Computed values

| formula | symmetry | method | largest on-site spin moment [μ_B] |
|---|---|---|---|
| caesium hexafluorouranate(V) | R-3, no. 148 | revM06 | 1.068 |